Simulation summary

| Formula | Symmetry | Theory | Result |
|---|---|---|---|
| Ba5Zn5In | P-6m2, No. 187 | DFT (r2SCAN) | avg. Bader vol. (Ba) 32.5 Å3; avg. Bader vol. (Zn) 26.0 Å3; avg. Bader vol. (In) 59.5 Å3 |
| Sc2OsGa | P4/mmm, No. 123 | DFT (r2SCAN) | avg. Bader vol. (Sc) 10.5 Å3; avg. Bader vol. (Os) 25.9 Å3; avg. Bader vol. (Ga) 23.4 Å3 |
| HfZr5Co6 | Immm, No. 71 | DFT (r2SCAN) | avg. Bader vol. (Hf) 14.6 Å3; avg. Bader vol. (Zr) 14.3 Å3; avg. Bader vol. (Co) 18.5 Å3 |
| Mg2PtGa6 | C2/m, No. 12 | DFT (r2SCAN) | avg. Bader vol. (Mg) 7.0 Å3; avg. Bader vol. (Pt) 28.8 Å3; avg. Bader vol. (Ga) 19.1 Å3 |
| Rh10BP4 | R-3m, No. 166 | DFT (r2SCAN) | avg. Bader vol. (Rh) 15.0 Å3; avg. Bader vol. (B) 7.2 Å3; avg. Bader vol. (P) 11.5 Å3 |
| Cs5BrF4 | C2/m | r2SCAN+rVV10 | avg. Bader vol. (Cs) 36.4 Å3; avg. Bader vol. (Br) 43.5 Å3; avg. Bader vol. (F) 18.7 Å3 |
| K5NaF6 | C2/m, No. 12 | DFT (r2SCAN) | avg. Bader vol. (K) 19.1 Å3; avg. Bader vol. (Na) 9.1 Å3; avg. Bader vol. (F) 17.9 Å3 |
| Rb2IrH7 | C2/c, No. 15 | DFT (r2SCAN) | avg. Bader vol. (Rb) 29.6 Å3; avg. Bader vol. (Ir) 20.1 Å3; avg. Bader vol. (H) 10.0 Å3 |
| Rb2Cu2Mo3O12 | C2/c, No. 15 | r2SCAN+U | avg. Bader vol. (Rb) 27.8 Å3; avg. Bader vol. (Cu) 9.9 Å3; avg. Bader vol. (Mo) 10.9 Å3; avg. Bader vol. (O) 17.4 Å3 |
| Ba3P2Se8 | P21/c, No. 14 | r2SCAN+rVV10 | avg. Bader vol. (Ba) 27.7 Å3; avg. Bader vol. (P) 14.6 Å3; avg. Bader vol. (Se) 33.4 Å3 |
| ScIr2Ga3 | Cmcm | DFT (r2SCAN) | avg. Bader vol. (Sc) 11.7 Å3; avg. Bader vol. (Ir) 21.8 Å3; avg. Bader vol. (Ga) 14.7 Å3 |
| Rb3Na2US6 | C2/m | r2SCAN+rVV10 | avg. Bader vol. (Rb) 27.7 Å3; avg. Bader vol. (Na) 9.6 Å3; avg. Bader vol. (U) 17.3 Å3; avg. Bader vol. (S) 35.1 Å3 |
| NpCl5 | I4/m | r2SCAN+rVV10 | avg. Bader vol. (Np) 17.2 Å3; avg. Bader vol. (Cl) 31.1 Å3 |
| CsRb2CoCl5 | I4/mcm | r2SCAN+U+rVV10 | avg. Bader vol. (Cs) 37.3 Å3; avg. Bader vol. (Rb) 26.9 Å3; avg. Bader vol. (Co) 12.8 Å3; avg. Bader vol. (Cl) 33.9 Å3 |
| Bi2TeSeI2 | Pm, No. 6 | r2SCAN+rVV10 | avg. Bader vol. (Bi) 25.7 Å3; avg. Bader vol. (Te) 43.5 Å3; avg. Bader vol. (Se) 37.1 Å3; avg. Bader vol. (I) 45.9 Å3 |
| Mg2Ag2Al | Immm | DFT (r2SCAN) | avg. Bader vol. (Mg) 7.1 Å3; avg. Bader vol. (Ag) 32.0 Å3; avg. Bader vol. (Al) 17.4 Å3 |
| C12H15NO | P21, No. 4 | r2SCAN+rVV10 | avg. Bader vol. (C) 8.5 Å3; avg. Bader vol. (H) 6.4 Å3; avg. Bader vol. (O) 17.8 Å3; avg. Bader vol. (N) 23.3 Å3 |
| CrNbS4 | P2/m, No. 10 | r2SCAN+rVV10 | avg. Bader vol. (Cr) 9.3 Å3; avg. Bader vol. (Nb) 11.6 Å3; avg. Bader vol. (S) 24.3 Å3 |
| Ba4Si3Br2 | P21/c | r2SCAN+rVV10 | avg. Bader vol. (Ba) 28.6 Å3; avg. Bader vol. (Si) 33.0 Å3; avg. Bader vol. (Br) 36.3 Å3 |
| HfWCr4 | F-43m | DFT (r2SCAN) | avg. Bader vol. (Hf) 12.8 Å3; avg. Bader vol. (W) 19.2 Å3; avg. Bader vol. (Cr) 12.6 Å3 |
| HfAsS | Immm | DFT (r2SCAN) | avg. Bader vol. (Hf) 12.7 Å3; avg. Bader vol. (As) 22.3 Å3; avg. Bader vol. (S) 21.7 Å3 |
| Ca2PdAs | P21/m, No. 11 | DFT (r2SCAN) | avg. Bader vol. (Ca) 14.9 Å3; avg. Bader vol. (Pd) 32.1 Å3; avg. Bader vol. (As) 34.0 Å3 |
| K2UBr5 | Pnma, No. 62 | r2SCAN+U | avg. Bader vol. (K) 21.9 Å3; avg. Bader vol. (U) 22.7 Å3; avg. Bader vol. (Br) 39.4 Å3 |
| PtAu | R-3m, No. 166 | DFT (r2SCAN) | avg. Bader vol. (Pt) 16.1 Å3; avg. Bader vol. (Au) 16.5 Å3 |